First-principles data

## AlIn7P8 [F-43m]
r2SCAN meta-GGA results
volume per atom: 25.0 Å3/atom